Computed values

Calculations on the gas-phase ion-pair dissociation e⁻ + SnH3(NCO) → SnH2(NCO)⁺ + H⁻ + e⁻ with r2SCAN-D4//ωB97X-D3(BJ) (remark: not checked against measurements) yield a 0 K thermochemical limit for the reaction of 10.20 eV.

With LC-ωPBE-D3(BJ)/SMD//B3LYP-D4, we obtain for Ga-P bond breaking by H2O in the water-solvated Ga(OH)2(H2O)-PH2 cluster model of GaP (1 further explicit water, in pure water, hydrolysis) (remark: this method missed its lab check; the change with temperature is unreliable; the metal has fewer neighbors than in many solids, so may react far more easily than its film; the metal may hold too few waters; ωB97M-V's barriers on metals are below measured ones) a common logarithm of the transition-state theory (TST) rate per bond per second in pure water at 80 °C of 2.6 and a common logarithm of the transition-state theory (TST) rate per bond per second in pure water at 160 °C of 3.1.

With r²SCAN, we obtain for a Ga atom (neighbours O at 1.89, 1.89 and 1.90 Å; H at 1.57 Å; nearest metal Zn at 2.97 Å; 1.57 Å from the defect) at an O vacancy holding two H (charge +2; as one H on metal and a hydroxyl; the missing O was bonded to 3 In and 1 Ga; nearest metals Ga at 1.8 Å, In at 2.3 Å, In at 2.5 Å, In at 2.5 Å and Ga at 3.6 Å) in non-crystalline In–Ga–Zn oxide with [In]:[Ga]:[Zn] = 2:1:2 (remark: not checked against measurements; a learned potential made the glass; without the cell's charged background, about 0.2 eV higher per unit of positive charge; with the core hole its sign may differ) a ΔEB(Ga 1s, initial state) with respect to the pristine-film Ga average of 0.54 eV and a Ga 1s BE shift (initial state only, same atom, defective minus pristine) of 0.28 eV.

With r²SCAN, we obtain for HfO2 (Pca2₁) doped with Sn at 6.25% of the cation sublattice ((111) layer strained biaxially by -2%, random alloy modelled by a single Hf30Sn2O64 SQS, no domain walls, long axis as 1 and polarization direction as 3, fluorite taken as the nonpolar reference) (remark: not checked against measurements) a stiffness tensor element c44 of 100 GPa, a stiffness tensor element c55 of 101 GPa and a stiffness tensor element c66 of 145 GPa.

With HSE06 + Boltzmann transport with a constant mean free path, we obtain for LaRu2Ge2 [I4/mmm, no. 139] (r2SCAN lattice parameters and atomic positions) (remark: not checked against measurements) a transverse Lorentz-force magnetoresistance Δρ/ρ (mean over three axes, B × MFP = 100 T nm) of 0.55 %, a transverse Lorentz-force magnetoresistance Δρ/ρ (mean over three axes, B × MFP = 1000 T nm) of 19 %, a longitudinal orbital magnetoresistance Δρ/ρ at Bℓ = 100 T nm, averaged over three axes of 0.14 % and a longitudinal orbital magnetoresistance Δρ/ρ at Bℓ = 1000 T nm, averaged over three axes of 2.8 %.

Calculations on the aqueous cleavage of the Si-N bond of Si(NH2)2(OH)-NH2 (a cluster model of silicon nitride) by HF with H3O⁺ (3 further explicit waters, etchant at 1 mol/L, its parts already together, associative path) with ωB97M-V/SMD//B3LYP-D4 (remark: this method missed its lab check; another path, with a much lower barrier, may be taken instead; ωB97M-V's Si-N barriers are far below those from measured etch rates) yield a ΔE‡_elec(gas) contribution to ΔG‡ (25 °C) of 32.4 kJ mol⁻¹, an implicit solvation term in ΔG‡ (25 °C) of 40.9 kJ mol⁻¹, a vibrational zero-point term in the activation Gibbs energy at T = 25 °C of -18.3 kJ mol⁻¹, a thermal enthalpy component of the free energy barrier at 25 °C of 4.6 kJ mol⁻¹ and a ΔG‡ − ΔH‡ at 25 °C (entropic term, −TΔS‡) of -11.7 kJ mol⁻¹.

Calculations on BCl3 adsorbed on a-Si2N2O surface with 1.7 NH2 nm⁻², 3.4 OH nm⁻² and 3.4 NH nm⁻² (A = 1.18 nm² per cell) with transition-state theory on ωB97M-V//r2SCAN+rVV10 (remark: not checked against measurements; includes a surface proton's move; one patch of a glass that a learned potential made; the slab has a lower form) yield an Arrhenius activation energy of molecular desorption at 250 °C of 1.45 eV, a log10[k_des,mol (s⁻¹)] at 150 °C of 0.6, a log10[k_des,mol (s⁻¹)] at 250 °C of 3.9, a log10[k_des,mol (s⁻¹)] at 350 °C of 6.2 and a log10[k_des,mol (s⁻¹)] at 450 °C of 7.8.

Calculations on ZrCl4 adsorbed on chlorinated rutile TiO2(110), with 2.6 terminal Cl and 2.6 bridging Cl per nm² (coverage 0.87 per nm², intact) with RPBE-D3//r2SCAN+rVV10 (remark: not checked against measurements; depends on the slab's thickness) yield a ΔE_ads (negative means binding) of -0.70 eV.

With r2SCAN on PBEsol geometries, we obtain for F interstitial at the 1/2⟨111⟩ edge dislocation in W [Im-3m, no. 229] (b = 1/2⟨111⟩, line direction ⟨112⟩, slip plane (110), defect spacing of 7.7 Å along the line) (remark: this method missed its lab check) an Eb to the dislocation, positive if attractive of 3.92 eV.

Calculations on the reaction HfCl2* + F* + SiCl4(g) → HfCl3* + SiFCl3(g) at a top Hf atom (originally bonded to 6 F) on HfOF2 in the amorphous phase (surface area of 1.39 nm² per cell) with HSE06-D3(BJ)//r2SCAN+rVV10 (remark: not checked against measurements; one site of one small amorphous model) yield a ΔE of ligand uptake of -0.23 eV.

Calculations on In on Ge's site in zinc-blende GeSi [F-43m] (ordered model, charge -1) with PBEsol (partly with r2SCAN force constants) + T-matrix (remark: not checked against measurements; the real, disordered material conducts heat much less well) yield a resonant frequency of phonon–defect scattering of 2.1 THz.

Calculations on an In atom (neighbours O at 2.10, 2.12, 2.13, 2.14 and 2.30 Å; H at 2.18 Å; nearest metal Zn at 2.85 Å; 2.18 Å from the defect) at an O vacancy holding two H (charge +1; as H2; the missing O was bonded to 2 In, 1 Ga and 1 Zn; nearest metals Zn at 2.2 Å, Ga at 2.3 Å, In at 2.6 Å, In at 2.6 Å and Ga at 3.2 Å) in low-density non-crystalline InGaZnO4 (mass density 4.75 g/cm³) with LAK on r2SCAN geometries (remark: a learned potential made the glass; this form is never the stable one in HSE06) yield a s-projected atomic spin population (PAW sphere) of 0.013 electrons, a p component of the local spin magnetization in the PAW sphere of 0.014 electrons and a d-orbital spin population in the atom's PAW sphere of 0.009 electrons.

Calculations on an N atom (in C4H12N2Sn; bonded to 2 C and Sn; N-C 1.45 Å, N-Sn 2.02 Å) of reacted Sn(NMe2)4 (split into C4H12Cl2N2Sn (with Cl2 from the slab, with no bond to the surface) and 2 × C2H6N (on Si)) on Si(100)-(2×1):Cl with Cl–Si–Si–Cl dimers (adsorbate coverage of 0.85 per nm²) with r2SCAN on r2SCAN+rVV10 geometries (remark: other products may be lower) yield a ground-state Bader charge of N of -1.29 e, a N Bader charge (core-hole state, incl. hole charge) of -1.19 e and a screening electrons gained by the adsorbate with the core hole (Bader count, which overstates charge transfer) of 0.27.

Calculations on Si_{Y} in yttrium aluminum garnet (Y3Al5O12) with DD-RSH-CAM (remark: a charge may not be stable; the host's gap may be too wide; this method missed its lab check) yield a transition level ε(+1/0) measured from the VBM of 5.84 eV, a transition level ε(+1/0) measured down from the CBM of 2.25 eV, a transition level ε(0/-1) measured from the VBM of 5.94 eV and a transition level ε(0/-1) measured down from the CBM of 2.15 eV.

With PBEsol, we obtain for interstitial H at the RuAl(110)/Si-terminated 3C-SiC(111) interface (solute coverage 1 atom per 1.64 nm², 13:20 coincidence cell, 16.1° rotation, SiC strained 0.8% and -1.3%) (remark: the same calculation in r2SCAN missed its lab check; an idealized interface, with no sites tried inside the SiC; includes a transfer of charge that parted faces wouldn't have) a free-surface minus interface segregation energy per solute atom (Rice-Wang, negative = embrittling), with the solute on the SiC fracture surface of -1.05 eV.

Calculations on an atom of titanium bound to the Si termination of TiSi(210) (axes chosen so that b < c < a) with RPBE//rev-vdW-DF2 (remark: the same calculation in rev-vdW-DF2 missed its lab check) yield a formation energy relative to the Ti bulk phase of 1.08 eV.

With HSE06 on r2SCAN+rVV10 geometries, we obtain for Y-doped tetragonal (P42/nmc) HfO2 with Y on 18.8% of cation sites and compensating vacancies on 4.69% of O sites (zero pressure, one Hf26Y6O61 SQS) (remark: not checked against measurements; the tetragonal cell is distorted, and is tetragonal only on average; nearer to cubic than to tetragonal) a calculated energy gap (counting any defect levels) of 5.85 eV.

Calculations on (2,4-dimethylpentadienyl)(ethylcyclopentadienyl)ruthenium adsorbed on a full inhibitor layer of acetic acid (bound by AcOH + NH2* → C2H3O2* + NH3; 4.3 per nm²) on amorphous Si3N4, surface groups: 4.3 NH2/nm² + 4.3 NH/nm² (A = 1.16 nm² per cell) with HSE06-D3(BJ)//r2SCAN+rVV10 (remark: not checked against measurements; one patch of a glass that a learned potential made; the slab has a lower form) yield an adsorption energy for molecular (undissociated) adsorption, negative if favourable of -1.00 eV.

Calculations on GaAs [F-43m, no. 216] (under [211] uniaxial tensile stress) with r²SCAN (remark: on a k-mesh that may miss the band edges) yield a calculated band gap at 12.5% tensile strain of 0.00 eV, a calculated band gap at 15% tensile strain of 0.00 eV, a calculated band gap at 17.5% tensile strain of 0.00 eV, a calculated band gap at 20% tensile strain of 0.00 eV and a calculated band gap at 22.5% tensile strain of 0.00 eV.

With scalar-relativistic r2SCAN, we obtain for a free pair of neutral silver and cesium atoms (lowest electronic state found, unrestricted calculation) (remark: spin-contaminated, so the true ground state's may differ) a net unpaired electron count at an internuclear distance of 0.6 Å of 2.

With RPBE//rev-vdW-DF2, we obtain for C2H5* dissociation to CH3* and CH2* on the silicon-terminated hexagonal MoSi2(10-11) surface an activation barrier relative to the adsorbed reactant of 2.13 eV.

Calculations on antipolar orthorhombic (Pbca) HfO2 with uncompensated vacancies on 1.56% of the O sites (clamped to the polar phase's (001) plane at +2% biaxial strain, in its own lowest orientation, Hf32O63 cell) with PBEsol (remark: not checked against measurements) yield a relative energy (polar Pca2_1 film = 0) of -22.9 meV per formula unit.

Calculations on the reaction N-H* + Ru(EtCp)2 → N-Ru(EtCp)* + EtCpH (Ru(EtCp)2 = bis(ethylcyclopentadienyl)ruthenium) on TiN(111):NH (one NH in each N site of the next layer to grow) (A = 0.93 nm² per cell) with r2SCAN+rVV10 (remark: not checked against measurements; the gaseous product is hardly bound there) yield a ΔE_rxn (separated reactants → adsorbed products) of 1.15 eV.

Calculations on a free-standing (100) nanofilm (thickness 0.95 nm) of Rh [Fm-3m, no. 225] (5-monolayer film, J ∥ [011], 300 K) with r²SCAN (remark: not checked against measurements) yield a ballistic conductance normalised to width of 21.5 G₀/nm, a G_ballistic/A of 1.75 ×10¹⁵ S/m², a ballistic conductance per unit area normalised by its bulk value of 0.756 and a σ/σ_bulk in the constant relaxation time approximation with τ = τ_bulk of 0.585.

Calculations on the aqueous cleavage of the Si-Cl bond of Si(SiH3)3-Cl (a cluster model of silicon after a halogen's etch) by HO2⁻ (keeping its O-O bond) (with 3 extra explicit water molecules and 1 M etchant, via an associative route) with LC-ωPBE-D3(BJ)/SMD//B3LYP-D4 (remark: this method missed its lab check) yield a Gibbs free energy of the reactant complex relative to the separated reactants at 25 °C of 40.5 kJ mol⁻¹, a G_rel of the intermediate (adduct, 25 °C, separated reactants as reference) of 15.3 kJ mol⁻¹, a Gibbs free energy of TS2 (Si–Cl bond cleavage with H transfer) relative to the separated reactants at 25 °C of 26.4 kJ mol⁻¹ and a ΔG of the product complex vs. separated reactants (25 °C) of -49.5 kJ mol⁻¹.

Calculations on an O atom (bonded to C, and to Ru of the surface) of intact adsorbed CF3COOH on bare Ru(0001) (coverage 0.99 per nm²) with r2SCAN+rVV10 yield an O-C bond distance of 1.35 Å, an adsorbate–surface O–Ru bond length of 2.06 Å and a vertical position with respect to the top non-H surface atom prior to adsorption of 1.9 Å.

With HSE06 on r2SCAN geometries, we obtain for an O atom (bonded to 4 In at 2.07 to 2.33 Å) in amorphous In-Ga-Zn oxide (In:Ga:Zn = 2:1:1) (defect-free, quenched sample 6) (remark: such values missed their lab check; a learned potential made the glass; the sign means little, as η is near 1) a ¹⁷O quadrupole coupling constant (C_Q) of -2.68 MHz.

Calculations on Sb_{Al} in zincblende AlAs (uncharged defects, concentration 1×10^20 cm^-3) with HSE06 (partly with r2SCAN force constants) + T-matrix and Boltzmann transport (remark: the same calculation in r2SCAN missed its lab check; from a small supercell, whose images affect the defect strongly; the force constants are rough) yield a 300 K lattice thermal conductivity with phonon MFPs boundary-limited to 20 nm of 6.35 W/(m·K), a 300 K lattice thermal conductivity with phonon MFPs boundary-limited to 100 nm of 11.5 W/(m·K) and a 300 K lattice thermal conductivity with phonon MFPs boundary-limited to 1000 nm of 16.2 W/(m·K).

With harmonic transition-state theory on r2SCAN+rVV10//rev-vdW-DF2, we obtain for H atom transfer from adsorbed CH3CH2CH3 to the Si-terminated C54-TiSi2(111) surface, leaving CH3CHCH3* (remark: the same calculation in rev-vdW-DF2 missed its lab check on barriers) a log10(k1/s⁻¹), forward step, T = 200 °C of -3.2, a log10(k1/s⁻¹), forward step, T = 300 °C of -0.7, a log10(k1/s⁻¹), forward step, T = 400 °C of 1.1, a log10 of the reverse rate constant in s⁻¹ at 300 °C, per site at unit coverages of 0.6 and a log10 of the reaction probability per gas-surface collision at 300 °C of -13.3.

With HSE06 on r2SCAN geometries, we obtain for an O atom (bonded to 2 In and 2 Zn; 3.88 Å from the defect) at interstitial H (charge +1; as a hydroxyl; nearest metals Zn at 2.4 Å, In at 2.7 Å, Ga at 2.8 Å, In at 2.8 Å and Zn at 3.0 Å) in amorphous In-Ga-Zn oxide (In:Ga:Zn = 5:1:3) (remark: such values missed their lab check; a learned potential made the glass) a ¹⁷O quadrupole coupling constant (C_Q) of 2.25 MHz.

With scalar-relativistic r2SCAN, we obtain for a free pair of neutral fluorine and thallium atoms (Φ = V/VC, with VC the bare-nucleus Coulomb repulsion, lowest electronic state found) (remark: not checked against measurements) a screening function of the repulsive pair potential at 0.6 Å of 0.0359, a screening function of the repulsive pair potential at 0.7 Å of 0.0244 and a screening function of the repulsive pair potential at 0.8 Å of 0.0169.

With LAK on r2SCAN geometries, we obtain for an O atom (bonded to 2 Ga and 1 Zn at 1.89 to 1.95 Å) in Ga-Zn-O in the amorphous phase (Ga:Zn at. ratio 1:1) (pristine structure from quench run 2) (remark: such values missed their lab check; a learned potential made the glass) a ¹⁷O quadrupole coupling constant (C_Q) of 3.47 MHz.